Formula & Symmetry & Functional & ΔE_hull [meV atom⁻¹] & Calculated density [g/cm^3] & Formation energy with SOC [eV atom⁻¹] \\
\hline
trigonal CsPtAtO6 & P312, No. 149 & DFT (r2SCAN) & 73 & 6.22 & -0.618 \\